Relaxed structures from a DFT study of these cases:
- a 2-atom Nb cluster on bare wurtzite ZnO(10-10)
- a single Nb adatom on bare wurtzite ZnO(10-10)
- a 3-atom Nb cluster on bare wurtzite ZnO(10-10)
- a 4-atom Nb cluster on bare wurtzite ZnO(10-10)
- a 5-atom Nb cluster on bare wurtzite ZnO(10-10)
- a 6-atom Nb cluster on bare wurtzite ZnO(10-10)

They can include metastable forms and reference structures, such as a clean host or a free molecule. Learned potentials proposed many of the starting structures, and made any amorphous part.

A slab (Nb5O64Zn64, net moment 0.4 μB), relaxed in r2SCAN+rVV10 with the first 64 atoms held:
133
Lattice="12.9027 0 0 0 10.3924 0 0 0 27.8" pbc="T T F"
O 1.607 1.972 2
O 4.833 1.972 2
O 8.059 1.972 2
O 11.284 1.972 2
O 1.607 7.168 2
O 4.833 7.168 2
O 8.059 7.168 2
O 11.284 7.168 2
Zn 1.607 0.163 2.344
Zn 4.833 0.163 2.344
Zn 8.059 0.163 2.344
Zn 11.284 0.163 2.344
Zn 1.607 5.359 2.344
Zn 4.833 5.359 2.344
Zn 8.059 5.359 2.344
Zn 11.284 5.359 2.344
Zn 3.22 2.578 2.815
Zn 6.446 2.578 2.815
Zn 9.671 2.578 2.815
Zn 12.897 2.578 2.815
Zn 3.22 7.774 2.815
Zn 6.446 7.774 2.815
Zn 9.671 7.774 2.815
Zn 12.897 7.774 2.815
O 3.22 4.541 2.964
O 6.446 4.541 2.964
O 9.671 4.541 2.964
O 12.897 4.541 2.964
O 3.22 9.737 2.964
O 6.446 9.737 2.964
O 9.671 9.737 2.964
O 12.897 9.737 2.964
O 3.22 1.941 4.765
O 6.446 1.941 4.765
O 9.671 1.941 4.765
O 12.897 1.941 4.765
O 3.22 7.137 4.765
O 6.446 7.137 4.765
O 9.671 7.137 4.765
O 12.897 7.137 4.765
Zn 3.22 5.179 4.878
Zn 6.446 5.179 4.878
Zn 9.671 5.179 4.878
Zn 12.897 5.179 4.878
Zn 3.22 10.376 4.878
Zn 6.446 10.376 4.878
Zn 9.671 10.376 4.878
Zn 12.897 10.376 4.878
Zn 1.607 2.556 5.675
Zn 4.833 2.556 5.675
Zn 8.059 2.556 5.675
Zn 11.284 2.556 5.675
Zn 1.607 7.752 5.675
Zn 4.833 7.752 5.675
Zn 8.059 7.752 5.675
Zn 11.284 7.752 5.675
O 1.607 4.53 5.758
O 4.833 4.53 5.758
O 8.059 4.53 5.758
O 11.284 4.53 5.758
O 1.607 9.726 5.758
O 4.833 9.726 5.758
O 8.059 9.726 5.758
O 11.284 9.726 5.758
O 4.878 1.9 7.543
O 1.574 1.917 7.558
O 8.022 1.976 7.603
O 11.282 1.961 7.595
Zn 1.53 5.215 7.574
Zn 4.917 5.226 7.561
O 8.042 7.135 7.58
O 11.296 7.143 7.582
O 1.628 7.17 7.595
O 4.805 7.178 7.598
Zn 1.591 10.339 7.607
Zn 4.86 10.323 7.613
Zn 8.093 10.389 7.614
Zn 11.275 10.371 7.632
Zn 8.047 5.155 7.66
Zn 11.283 5.162 7.654
Zn 3.242 2.512 8.343
O 3.223 4.483 8.259
Zn 9.664 7.79 8.445
Zn 0.001 2.6 8.471
Zn 6.394 2.622 8.53
Zn 9.652 2.602 8.463
Zn 0.008 7.811 8.466
Zn 6.429 7.779 8.497
O 3.217 9.721 8.526
O 6.481 9.75 8.531
O 0.019 4.566 8.625
O 6.409 4.59 8.642
O 9.67 4.566 8.596
Zn 3.214 7.756 8.588
O 9.679 9.76 8.591
O 12.897 9.779 8.584
Zn 3.342 4.927 10.033
Zn 3.223 0.136 10.29
Zn 6.58 0.118 10.342
O 3.242 2.097 10.284
O 0.034 2.008 10.443
O 9.654 1.986 10.409
O 0.019 7.22 10.369
O 6.393 7.161 10.396
O 9.658 7.183 10.391
Zn 9.691 0.009 10.538
Zn 12.88 0.025 10.46
O 6.348 2.062 10.46
Zn 9.665 5.213 10.539
Zn 0.045 5.261 10.528
O 3.244 6.959 10.472
Zn 6.37 5.183 10.592
Zn 8.019 2.806 11.013
Zn 11.27 2.82 10.982
Zn 8.017 7.979 10.981
Zn 11.275 7.988 10.995
Zn 1.649 2.8 11.061
O 4.88 9.815 11.082
O 11.335 4.635 11.34
O 1.689 9.85 11.303
O 8.046 9.803 11.344
O 8.027 4.626 11.367
O 1.796 4.682 11.394
O 11.323 9.807 11.371
O 4.641 4.589 11.494
Zn 1.465 7.815 11.503
Zn 4.924 7.859 11.476
Zn 4.72 2.51 11.648
Nb 3.248 5.996 12.393
Nb 4.707 10.27 13.024
Nb 2.279 9.787 13.276
Nb 1.917 7.473 14.141
Nb 4.254 7.984 14.093

A slab (Nb5O64Zn64, net moment 1 μB), relaxed in r2SCAN+rVV10 with the first 64 atoms held:
133
Lattice="12.9027 0 0 0 10.3924 0 0 0 27.8" pbc="T T F"
O 1.607 1.972 2
O 4.833 1.972 2
O 8.059 1.972 2
O 11.284 1.972 2
O 1.607 7.168 2
O 4.833 7.168 2
O 8.059 7.168 2
O 11.284 7.168 2
Zn 1.607 0.163 2.344
Zn 4.833 0.163 2.344
Zn 8.059 0.163 2.344
Zn 11.284 0.163 2.344
Zn 1.607 5.359 2.344
Zn 4.833 5.359 2.344
Zn 8.059 5.359 2.344
Zn 11.284 5.359 2.344
Zn 3.22 2.578 2.815
Zn 6.446 2.578 2.815
Zn 9.671 2.578 2.815
Zn 12.897 2.578 2.815
Zn 3.22 7.774 2.815
Zn 6.446 7.774 2.815
Zn 9.671 7.774 2.815
Zn 12.897 7.774 2.815
O 3.22 4.541 2.964
O 6.446 4.541 2.964
O 9.671 4.541 2.964
O 12.897 4.541 2.964
O 3.22 9.737 2.964
O 6.446 9.737 2.964
O 9.671 9.737 2.964
O 12.897 9.737 2.964
O 3.22 1.941 4.765
O 6.446 1.941 4.765
O 9.671 1.941 4.765
O 12.897 1.941 4.765
O 3.22 7.137 4.765
O 6.446 7.137 4.765
O 9.671 7.137 4.765
O 12.897 7.137 4.765
Zn 3.22 5.179 4.878
Zn 6.446 5.179 4.878
Zn 9.671 5.179 4.878
Zn 12.897 5.179 4.878
Zn 3.22 10.376 4.878
Zn 6.446 10.376 4.878
Zn 9.671 10.376 4.878
Zn 12.897 10.376 4.878
Zn 1.607 2.556 5.675
Zn 4.833 2.556 5.675
Zn 8.059 2.556 5.675
Zn 11.284 2.556 5.675
Zn 1.607 7.752 5.675
Zn 4.833 7.752 5.675
Zn 8.059 7.752 5.675
Zn 11.284 7.752 5.675
O 1.607 4.53 5.758
O 4.833 4.53 5.758
O 8.059 4.53 5.758
O 11.284 4.53 5.758
O 1.607 9.726 5.758
O 4.833 9.726 5.758
O 8.059 9.726 5.758
O 11.284 9.726 5.758
O 4.813 7.113 7.518
O 8.062 7.136 7.542
Zn 8.08 0 7.602
O 1.634 1.94 7.587
O 4.828 1.935 7.556
O 11.277 1.946 7.594
O 8.052 1.961 7.574
Zn 1.608 5.147 7.646
Zn 11.284 5.149 7.646
Zn 4.819 5.15 7.622
Zn 8.067 5.168 7.618
O 1.619 7.125 7.568
O 11.294 7.129 7.561
Zn 1.597 10.354 7.642
Zn 4.81 10.366 7.618
Zn 11.294 10.359 7.648
Zn 6.412 7.817 8.37
Zn 9.669 7.817 8.393
Zn 6.413 2.538 8.503
Zn 0.017 2.577 8.469
Zn 3.262 2.55 8.547
Zn 9.652 2.562 8.494
O 6.456 4.503 8.514
Zn 0.013 7.756 8.464
Zn 3.251 7.761 8.477
O 6.463 9.776 8.507
O 3.228 4.519 8.561
O 9.653 4.529 8.585
O 12.891 4.541 8.581
O 3.221 9.731 8.553
O 12.89 9.725 8.58
O 9.654 9.78 8.598
O 6.359 7.111 10.157
Zn 6.372 5.173 10.325
O 3.258 7.092 10.332
O 9.703 7.155 10.263
Zn 6.501 0.013 10.359
O 0.012 1.927 10.396
O 3.324 1.931 10.448
O 6.446 1.971 10.41
O 0.008 7.129 10.397
O 9.582 1.97 10.466
Zn 3.177 5.13 10.461
Zn 9.736 5.206 10.455
Zn 12.9 5.152 10.541
Zn 0 10.346 10.534
Zn 3.2 10.363 10.45
Zn 9.636 10.371 10.519
Zn 1.675 2.689 11.038
Zn 11.286 2.713 10.993
Zn 1.675 7.901 11.005
Zn 11.291 7.969 10.964
Zn 7.979 2.82 11.137
Zn 8.01 7.637 11.051
O 4.897 9.672 11.195
O 4.838 4.487 11.337
O 1.627 9.726 11.335
O 1.607 4.518 11.353
O 11.263 4.533 11.352
Zn 4.858 7.548 11.442
O 7.995 9.636 11.426
O 11.245 9.78 11.353
O 8.044 4.72 11.468
Zn 4.884 2.419 11.69
Nb 7.456 5.981 13.086
Nb 5.213 5.17 13.237
Nb 5.166 9.703 13.166
Nb 7.439 8.911 13.282
Nb 5.109 7.392 14.092

A slab (Nb5O64Zn64, net moment 2.1 μB), relaxed in r2SCAN+rVV10 with the first 64 atoms held:
133
Lattice="12.9027 0 0 0 10.3924 0 0 0 27.8" pbc="T T F"
O 1.607 1.972 2
O 4.833 1.972 2
O 8.059 1.972 2
O 11.284 1.972 2
O 1.607 7.168 2
O 4.833 7.168 2
O 8.059 7.168 2
O 11.284 7.168 2
Zn 1.607 0.163 2.344
Zn 4.833 0.163 2.344
Zn 8.059 0.163 2.344
Zn 11.284 0.163 2.344
Zn 1.607 5.359 2.344
Zn 4.833 5.359 2.344
Zn 8.059 5.359 2.344
Zn 11.284 5.359 2.344
Zn 3.22 2.578 2.815
Zn 6.446 2.578 2.815
Zn 9.671 2.578 2.815
Zn 12.897 2.578 2.815
Zn 3.22 7.774 2.815
Zn 6.446 7.774 2.815
Zn 9.671 7.774 2.815
Zn 12.897 7.774 2.815
O 3.22 4.541 2.964
O 6.446 4.541 2.964
O 9.671 4.541 2.964
O 12.897 4.541 2.964
O 3.22 9.737 2.964
O 6.446 9.737 2.964
O 9.671 9.737 2.964
O 12.897 9.737 2.964
O 3.22 1.941 4.765
O 6.446 1.941 4.765
O 9.671 1.941 4.765
O 12.897 1.941 4.765
O 3.22 7.137 4.765
O 6.446 7.137 4.765
O 9.671 7.137 4.765
O 12.897 7.137 4.765
Zn 3.22 5.179 4.878
Zn 6.446 5.179 4.878
Zn 9.671 5.179 4.878
Zn 12.897 5.179 4.878
Zn 3.22 10.376 4.878
Zn 6.446 10.376 4.878
Zn 9.671 10.376 4.878
Zn 12.897 10.376 4.878
Zn 1.607 2.556 5.675
Zn 4.833 2.556 5.675
Zn 8.059 2.556 5.675
Zn 11.284 2.556 5.675
Zn 1.607 7.752 5.675
Zn 4.833 7.752 5.675
Zn 8.059 7.752 5.675
Zn 11.284 7.752 5.675
O 1.607 4.53 5.758
O 4.833 4.53 5.758
O 8.059 4.53 5.758
O 11.284 4.53 5.758
O 1.607 9.726 5.758
O 4.833 9.726 5.758
O 8.059 9.726 5.758
O 11.284 9.726 5.758
O 4.898 7.113 7.52
O 1.619 1.933 7.564
O 8.065 1.921 7.594
O 11.249 1.92 7.571
O 4.851 1.952 7.585
Zn 4.862 5.148 7.642
Zn 1.656 5.216 7.579
Zn 11.205 5.195 7.585
O 1.579 7.176 7.559
O 8.05 7.155 7.619
O 11.254 7.162 7.582
Zn 11.225 10.341 7.619
Zn 1.602 10.367 7.585
Zn 4.905 10.372 7.612
Zn 8.06 5.171 7.664
Zn 8.048 10.321 7.687
O 12.893 4.486 8.34
Zn 3.272 7.825 8.296
Zn 12.884 2.534 8.388
Zn 3.225 2.595 8.429
Zn 6.463 2.586 8.488
Zn 9.664 2.576 8.5
Zn 9.666 7.794 8.535
Zn 12.862 7.811 8.475
O 3.229 9.79 8.499
O 3.207 4.542 8.558
O 6.452 4.551 8.627
O 9.691 4.552 8.645
Zn 6.411 7.751 8.565
O 12.897 9.782 8.551
O 6.424 9.733 8.667
O 9.682 9.765 8.67
Zn 12.834 5.156 10.086
O 3.396 7.159 10.09
Zn 3.255 0.073 10.29
Zn 12.848 0.122 10.329
O 0.006 7.087 10.306
O 6.416 1.902 10.42
O 3.147 2.029 10.402
O 0.012 2.07 10.392
Zn 3.27 5.249 10.423
O 9.748 1.952 10.463
O 6.354 7.188 10.506
O 9.624 7.205 10.458
Zn 6.445 5.204 10.584
Zn 9.687 5.232 10.576
Zn 6.358 10.315 10.62
Zn 9.746 10.347 10.62
Zn 8.054 2.708 11.003
Zn 4.831 2.765 11.021
Zn 1.602 2.955 11.027
Zn 1.813 7.679 10.965
Zn 11.286 2.891 11.065
Zn 7.978 7.987 11.074
O 8.085 4.532 11.344
O 4.782 4.577 11.392
O 11.457 4.737 11.43
O 1.491 4.816 11.373
O 1.641 9.777 11.393
O 8.06 9.816 11.393
O 11.475 9.786 11.504
O 4.624 9.876 11.541
Zn 4.756 7.668 11.564
Zn 11.038 7.719 11.639
Nb 0.172 6.329 12.591
Nb 0.206 8.92 12.714
Nb 3.119 9.278 12.976
Nb 2.683 6.878 13.386
Nb 1.052 7.917 14.855

A slab (Nb5O64Zn64, net moment 3 μB), relaxed in r2SCAN+rVV10 with the first 64 atoms held:
133
Lattice="12.9027 0 0 0 10.3924 0 0 0 27.8" pbc="T T F"
O 1.607 1.972 2
O 4.833 1.972 2
O 8.059 1.972 2
O 11.284 1.972 2
O 1.607 7.168 2
O 4.833 7.168 2
O 8.059 7.168 2
O 11.284 7.168 2
Zn 1.607 0.163 2.344
Zn 4.833 0.163 2.344
Zn 8.059 0.163 2.344
Zn 11.284 0.163 2.344
Zn 1.607 5.359 2.344
Zn 4.833 5.359 2.344
Zn 8.059 5.359 2.344
Zn 11.284 5.359 2.344
Zn 3.22 2.578 2.815
Zn 6.446 2.578 2.815
Zn 9.671 2.578 2.815
Zn 12.897 2.578 2.815
Zn 3.22 7.774 2.815
Zn 6.446 7.774 2.815
Zn 9.671 7.774 2.815
Zn 12.897 7.774 2.815
O 3.22 4.541 2.964
O 6.446 4.541 2.964
O 9.671 4.541 2.964
O 12.897 4.541 2.964
O 3.22 9.737 2.964
O 6.446 9.737 2.964
O 9.671 9.737 2.964
O 12.897 9.737 2.964
O 3.22 1.941 4.765
O 6.446 1.941 4.765
O 9.671 1.941 4.765
O 12.897 1.941 4.765
O 3.22 7.137 4.765
O 6.446 7.137 4.765
O 9.671 7.137 4.765
O 12.897 7.137 4.765
Zn 3.22 5.179 4.878
Zn 6.446 5.179 4.878
Zn 9.671 5.179 4.878
Zn 12.897 5.179 4.878
Zn 3.22 10.376 4.878
Zn 6.446 10.376 4.878
Zn 9.671 10.376 4.878
Zn 12.897 10.376 4.878
Zn 1.607 2.556 5.675
Zn 4.833 2.556 5.675
Zn 8.059 2.556 5.675
Zn 11.284 2.556 5.675
Zn 1.607 7.752 5.675
Zn 4.833 7.752 5.675
Zn 8.059 7.752 5.675
Zn 11.284 7.752 5.675
O 1.607 4.53 5.758
O 4.833 4.53 5.758
O 8.059 4.53 5.758
O 11.284 4.53 5.758
O 1.607 9.726 5.758
O 4.833 9.726 5.758
O 8.059 9.726 5.758
O 11.284 9.726 5.758
O 1.617 1.939 7.537
O 11.275 1.939 7.537
O 4.817 1.939 7.584
O 8.074 1.939 7.583
Zn 1.643 5.181 7.599
Zn 4.854 5.168 7.63
Zn 8.038 5.169 7.63
Zn 11.249 5.181 7.599
O 1.607 7.143 7.555
O 4.811 7.149 7.591
O 8.08 7.149 7.591
O 11.285 7.143 7.555
Zn 1.621 10.373 7.614
Zn 11.27 10.373 7.614
Zn 4.83 10.352 7.651
Zn 8.06 10.352 7.651
Zn 12.898 2.585 8.441
O 12.897 4.55 8.426
Zn 3.179 2.562 8.508
Zn 6.446 2.567 8.466
Zn 9.712 2.562 8.507
O 3.233 4.536 8.527
O 9.659 4.537 8.528
Zn 3.172 7.773 8.521
Zn 6.445 7.771 8.47
Zn 9.719 7.773 8.52
Zn 12.897 7.767 8.49
O 12.897 9.726 8.489
O 6.446 4.537 8.576
O 3.202 9.741 8.582
O 6.445 9.737 8.58
O 9.689 9.741 8.579
O 12.898 1.886 10.224
Zn 12.898 5.231 10.228
O 12.897 7.178 10.344
Zn 12.896 10.326 10.323
O 3.147 1.902 10.394
O 6.447 1.935 10.399
O 9.746 1.903 10.393
Zn 3.307 5.207 10.388
Zn 9.585 5.206 10.388
O 6.445 7.12 10.401
O 3.134 7.162 10.428
O 9.756 7.161 10.427
Zn 6.447 5.136 10.536
Zn 3.216 10.324 10.487
Zn 6.445 10.35 10.539
Zn 9.673 10.325 10.483
Zn 4.777 2.696 10.99
Zn 8.117 2.695 10.994
Zn 4.797 7.91 11.005
Zn 8.094 7.91 11.004
O 1.61 4.43 11.067
O 11.283 4.433 11.068
O 4.811 4.524 11.33
O 8.081 4.524 11.332
O 4.812 9.735 11.349
O 8.079 9.735 11.348
Zn 11.378 2.396 11.45
O 1.539 9.668 11.421
O 11.348 9.666 11.417
Zn 1.516 2.393 11.453
Zn 1.502 7.568 11.614
Zn 11.389 7.57 11.608
Nb 1.229 4.836 12.938
Nb 11.667 4.836 12.939
Nb 1.177 0.184 13.182
Nb 11.699 0.19 13.177
Nb 12.897 2.57 13.747

A slab (Nb5O64Zn64, net moment 3 μB), relaxed in r2SCAN+rVV10 with the first 64 atoms held:
133
Lattice="12.9027 0 0 0 10.3924 0 0 0 27.8" pbc="T T F"
O 1.607 1.972 2
O 4.833 1.972 2
O 8.059 1.972 2
O 11.284 1.972 2
O 1.607 7.168 2
O 4.833 7.168 2
O 8.059 7.168 2
O 11.284 7.168 2
Zn 1.607 0.163 2.344
Zn 4.833 0.163 2.344
Zn 8.059 0.163 2.344
Zn 11.284 0.163 2.344
Zn 1.607 5.359 2.344
Zn 4.833 5.359 2.344
Zn 8.059 5.359 2.344
Zn 11.284 5.359 2.344
Zn 3.22 2.578 2.815
Zn 6.446 2.578 2.815
Zn 9.671 2.578 2.815
Zn 12.897 2.578 2.815
Zn 3.22 7.774 2.815
Zn 6.446 7.774 2.815
Zn 9.671 7.774 2.815
Zn 12.897 7.774 2.815
O 3.22 4.541 2.964
O 6.446 4.541 2.964
O 9.671 4.541 2.964
O 12.897 4.541 2.964
O 3.22 9.737 2.964
O 6.446 9.737 2.964
O 9.671 9.737 2.964
O 12.897 9.737 2.964
O 3.22 1.941 4.765
O 6.446 1.941 4.765
O 9.671 1.941 4.765
O 12.897 1.941 4.765
O 3.22 7.137 4.765
O 6.446 7.137 4.765
O 9.671 7.137 4.765
O 12.897 7.137 4.765
Zn 3.22 5.179 4.878
Zn 6.446 5.179 4.878
Zn 9.671 5.179 4.878
Zn 12.897 5.179 4.878
Zn 3.22 10.376 4.878
Zn 6.446 10.376 4.878
Zn 9.671 10.376 4.878
Zn 12.897 10.376 4.878
Zn 1.607 2.556 5.675
Zn 4.833 2.556 5.675
Zn 8.059 2.556 5.675
Zn 11.284 2.556 5.675
Zn 1.607 7.752 5.675
Zn 4.833 7.752 5.675
Zn 8.059 7.752 5.675
Zn 11.284 7.752 5.675
O 1.607 4.53 5.758
O 4.833 4.53 5.758
O 8.059 4.53 5.758
O 11.284 4.53 5.758
O 1.607 9.726 5.758
O 4.833 9.726 5.758
O 8.059 9.726 5.758
O 11.284 9.726 5.758
O 1.62 1.935 7.534
O 11.274 1.933 7.534
O 4.816 1.942 7.585
O 8.073 1.937 7.583
Zn 1.644 5.182 7.598
Zn 4.853 5.167 7.631
Zn 8.035 5.167 7.628
Zn 11.252 5.178 7.599
O 1.613 7.145 7.554
O 4.812 7.148 7.591
O 8.082 7.148 7.592
O 11.28 7.141 7.554
Zn 1.617 10.371 7.62
Zn 11.271 10.368 7.619
Zn 4.828 10.355 7.652
Zn 8.063 10.35 7.653
Zn 12.898 2.571 8.437
O 12.9 4.538 8.418
Zn 3.178 2.561 8.511
Zn 6.446 2.568 8.466
Zn 9.712 2.555 8.507
O 3.231 4.538 8.53
O 9.658 4.53 8.518
Zn 3.179 7.782 8.516
Zn 6.447 7.772 8.466
Zn 9.717 7.771 8.523
Zn 12.897 7.779 8.464
O 12.895 9.736 8.514
O 6.446 4.539 8.577
O 3.201 9.747 8.589
O 6.444 9.737 8.577
O 9.69 9.737 8.588
O 0 1.899 10.23
Zn 12.9 5.206 10.221
O 0 7.154 10.303
O 3.136 1.924 10.403
O 6.445 1.94 10.399
O 9.753 1.904 10.395
Zn 3.313 5.204 10.39
Zn 9.572 5.191 10.375
O 6.449 7.12 10.397
O 9.75 7.144 10.435
O 3.149 7.162 10.426
Zn 12.884 10.335 10.362
Zn 6.448 5.136 10.539
Zn 3.203 10.345 10.499
Zn 9.687 10.326 10.498
Zn 6.445 10.357 10.534
Zn 4.777 2.699 10.999
Zn 8.119 2.688 10.996
Zn 4.809 7.926 10.994
Zn 8.093 7.918 11
O 1.613 4.481 11.107
O 11.276 4.457 11.066
O 4.814 4.529 11.337
O 8.079 4.518 11.338
O 4.81 9.747 11.341
O 8.077 9.74 11.342
O 1.55 9.643 11.429
O 11.332 9.595 11.434
Zn 11.387 2.432 11.455
Zn 1.51 2.465 11.466
Zn 1.503 7.6 11.523
Zn 11.405 7.572 11.539
Nb 11.63 4.824 12.96
Nb 1.202 4.918 12.981
Nb 1.155 0.308 13.139
Nb 11.698 0.277 13.133
Nb 12.896 2.674 13.789

A slab (Nb5O64Zn64, net moment 0.3 μB), relaxed in r2SCAN+rVV10 with the first 64 atoms held:
133
Lattice="12.9027 0 0 0 10.3924 0 0 0 27.8" pbc="T T F"
O 1.607 1.972 2
O 4.833 1.972 2
O 8.059 1.972 2
O 11.284 1.972 2
O 1.607 7.168 2
O 4.833 7.168 2
O 8.059 7.168 2
O 11.284 7.168 2
Zn 1.607 0.163 2.344
Zn 4.833 0.163 2.344
Zn 8.059 0.163 2.344
Zn 11.284 0.163 2.344
Zn 1.607 5.359 2.344
Zn 4.833 5.359 2.344
Zn 8.059 5.359 2.344
Zn 11.284 5.359 2.344
Zn 3.22 2.578 2.815
Zn 6.446 2.578 2.815
Zn 9.671 2.578 2.815
Zn 12.897 2.578 2.815
Zn 3.22 7.774 2.815
Zn 6.446 7.774 2.815
Zn 9.671 7.774 2.815
Zn 12.897 7.774 2.815
O 3.22 4.541 2.964
O 6.446 4.541 2.964
O 9.671 4.541 2.964
O 12.897 4.541 2.964
O 3.22 9.737 2.964
O 6.446 9.737 2.964
O 9.671 9.737 2.964
O 12.897 9.737 2.964
O 3.22 1.941 4.765
O 6.446 1.941 4.765
O 9.671 1.941 4.765
O 12.897 1.941 4.765
O 3.22 7.137 4.765
O 6.446 7.137 4.765
O 9.671 7.137 4.765
O 12.897 7.137 4.765
Zn 3.22 5.179 4.878
Zn 6.446 5.179 4.878
Zn 9.671 5.179 4.878
Zn 12.897 5.179 4.878
Zn 3.22 10.376 4.878
Zn 6.446 10.376 4.878
Zn 9.671 10.376 4.878
Zn 12.897 10.376 4.878
Zn 1.607 2.556 5.675
Zn 4.833 2.556 5.675
Zn 8.059 2.556 5.675
Zn 11.284 2.556 5.675
Zn 1.607 7.752 5.675
Zn 4.833 7.752 5.675
Zn 8.059 7.752 5.675
Zn 11.284 7.752 5.675
O 1.607 4.53 5.758
O 4.833 4.53 5.758
O 8.059 4.53 5.758
O 11.284 4.53 5.758
O 1.607 9.726 5.758
O 4.833 9.726 5.758
O 8.059 9.726 5.758
O 11.284 9.726 5.758
O 8.033 1.932 7.525
O 11.297 1.92 7.528
O 1.618 1.917 7.556
O 4.81 1.925 7.558
Zn 4.816 5.151 7.646
Zn 8.035 5.183 7.618
Zn 11.288 5.17 7.62
O 1.606 7.121 7.582
O 4.84 7.13 7.581
O 8.056 7.148 7.578
O 11.285 7.135 7.573
Zn 1.614 10.334 7.644
Zn 4.84 10.343 7.646
Zn 11.304 10.345 7.622
Zn 8.07 10.358 7.625
Zn 1.612 5.141 7.65
Zn 9.671 2.665 8.282
Zn -0.001 2.602 8.393
Zn 6.427 2.61 8.386
Zn 3.211 2.552 8.484
Zn 9.675 7.723 8.475
Zn 12.896 7.729 8.483
Zn 3.221 7.772 8.46
Zn 6.445 7.779 8.468
O 3.217 4.521 8.592
O 6.457 4.575 8.606
O 9.657 4.615 8.597
O 12.871 4.56 8.593
O 3.228 9.735 8.595
O 6.479 9.741 8.595
O 9.688 9.687 8.564
O 12.886 9.696 8.59
O 9.607 1.933 10.065
O 0.021 1.921 10.244
O 6.413 1.979 10.262
Zn 9.727 0.008 10.36
O 3.207 1.941 10.422
O 3.234 7.107 10.383
O 12.831 7.095 10.44
O 6.491 7.185 10.425
Zn 6.433 0.034 10.476
Zn 3.198 5.135 10.542
Zn 12.828 5.098 10.529
Zn 6.406 5.215 10.509
Zn 9.676 5.196 10.492
O 9.681 7.188 10.463
Zn 0.106 10.375 10.454
Zn 3.236 10.363 10.547
Zn 1.565 2.737 11.036
Zn 8.059 2.7 10.973
Zn 4.837 2.755 11.03
Zn 1.599 7.872 11.005
Zn 4.819 7.96 11.006
Zn 11.236 2.351 11.094
Zn 8.064 8.022 11.09
Zn 11.296 7.992 11.113
O 1.555 4.562 11.367
O 4.839 4.577 11.382
O 1.623 9.692 11.367
O 4.88 9.773 11.362
O 11.193 4.394 11.459
O 8.053 4.657 11.511
O 8.124 9.891 11.483
O 11.331 9.855 11.524
Nb 8.749 1.052 12.93
Nb 11.152 0.738 13.282
Nb 10.696 3.538 13.324
Nb 8.292 3.767 13.386
Nb 9.544 1.944 15.104

A slab (Nb5O64Zn64, net moment 1 μB), relaxed in r2SCAN+rVV10 with the first 64 atoms held:
133
Lattice="12.9027 0 0 0 10.3924 0 0 0 27.8" pbc="T T F"
O 1.607 1.972 2
O 4.833 1.972 2
O 8.059 1.972 2
O 11.284 1.972 2
O 1.607 7.168 2
O 4.833 7.168 2
O 8.059 7.168 2
O 11.284 7.168 2
Zn 1.607 0.163 2.344
Zn 4.833 0.163 2.344
Zn 8.059 0.163 2.344
Zn 11.284 0.163 2.344
Zn 1.607 5.359 2.344
Zn 4.833 5.359 2.344
Zn 8.059 5.359 2.344
Zn 11.284 5.359 2.344
Zn 3.22 2.578 2.815
Zn 6.446 2.578 2.815
Zn 9.671 2.578 2.815
Zn 12.897 2.578 2.815
Zn 3.22 7.774 2.815
Zn 6.446 7.774 2.815
Zn 9.671 7.774 2.815
Zn 12.897 7.774 2.815
O 3.22 4.541 2.964
O 6.446 4.541 2.964
O 9.671 4.541 2.964
O 12.897 4.541 2.964
O 3.22 9.737 2.964
O 6.446 9.737 2.964
O 9.671 9.737 2.964
O 12.897 9.737 2.964
O 3.22 1.941 4.765
O 6.446 1.941 4.765
O 9.671 1.941 4.765
O 12.897 1.941 4.765
O 3.22 7.137 4.765
O 6.446 7.137 4.765
O 9.671 7.137 4.765
O 12.897 7.137 4.765
Zn 3.22 5.179 4.878
Zn 6.446 5.179 4.878
Zn 9.671 5.179 4.878
Zn 12.897 5.179 4.878
Zn 3.22 10.376 4.878
Zn 6.446 10.376 4.878
Zn 9.671 10.376 4.878
Zn 12.897 10.376 4.878
Zn 1.607 2.556 5.675
Zn 4.833 2.556 5.675
Zn 8.059 2.556 5.675
Zn 11.284 2.556 5.675
Zn 1.607 7.752 5.675
Zn 4.833 7.752 5.675
Zn 8.059 7.752 5.675
Zn 11.284 7.752 5.675
O 1.607 4.53 5.758
O 4.833 4.53 5.758
O 8.059 4.53 5.758
O 11.284 4.53 5.758
O 1.607 9.726 5.758
O 4.833 9.726 5.758
O 8.059 9.726 5.758
O 11.284 9.726 5.758
O 4.823 1.953 7.546
O 8.094 1.956 7.55
Zn 8.13 0.002 7.596
O 1.58 1.962 7.578
O 11.262 1.963 7.593
Zn 8.073 5.134 7.639
Zn 1.549 5.158 7.614
Zn 11.318 5.179 7.633
O 1.572 7.125 7.555
O 4.806 7.105 7.564
O 8.125 7.111 7.564
O 11.315 7.154 7.608
Zn 1.541 10.379 7.627
Zn 4.791 10.389 7.604
Zn 11.31 10.373 7.638
Zn 4.848 5.124 7.657
Zn 6.465 7.857 8.193
Zn 3.166 7.813 8.428
O 6.466 9.783 8.417
Zn 6.457 2.425 8.484
Zn 3.224 2.542 8.494
Zn 12.878 2.613 8.499
O 6.478 4.431 8.546
O 3.189 4.516 8.488
Zn 9.707 7.796 8.515
O 3.187 9.758 8.47
Zn 9.647 2.573 8.555
O 9.69 4.558 8.575
O 12.889 4.58 8.64
Zn 0.039 7.752 8.606
O 12.879 9.728 8.591
O 9.686 9.752 8.555
O 6.502 7.44 10.136
Zn 2.916 5.258 10.269
O 3.018 7.268 10.326
Zn 6.455 10.283 10.319
O 6.449 1.816 10.363
O 3.294 1.862 10.361
O 9.533 1.949 10.445
O 12.88 1.971 10.402
Zn 9.904 5.239 10.396
Zn 3.121 10.285 10.399
Zn 6.475 4.472 10.459
O 0.072 7.152 10.534
O 9.782 7.256 10.483
Zn 0.005 10.386 10.526
Zn 9.676 10.38 10.454
Zn 0.008 5.179 10.646
O 4.806 5.491 10.812
Zn 1.674 2.637 11.031
O 4.808 9.466 10.993
Zn 11.205 2.662 11.058
Zn 11.425 8.067 11.101
O 8.092 5.469 11.187
Nb 4.863 7.55 11.158
O 8.083 9.467 11.188
Zn 4.861 2.487 11.427
O 1.642 4.47 11.399
O 11.288 4.495 11.413
Nb 7.895 7.481 11.444
O 1.587 9.783 11.359
O 11.254 9.88 11.391
Zn 7.95 2.403 11.693
Zn 1.608 7.902 11.693
Nb 4.97 4.878 12.747
Nb 7.398 4.858 13.006
Zn 7.296 9.71 13.183
Zn 3.166 6.909 13.429
Nb 6.066 7.173 13.525
